DFT results

## substitutional Cl on Rh sites at the RhAl(110)/O-terminated α-quartz SiO2(0001) coincidence interface, one solute atom per 1.25 nm², matched at 10:6 surface cells, rotated by 0°, SiO2 strained by 0.9% and -1.1%
DFT-r2SCAN results
remark: not checked against measurements; an idealized interface, with no sites tried inside the SiO2; the partner has distorted; a lower, rearranged form isn't counted; the conductor would break within itself first; the fracture surfaces are metastable; the bare oxygen-rich face may have a lower form
substitutional-solute segregation energy to the RhAl fracture surface from bulk RhAl (negative for favorable segregation): -5.69 eV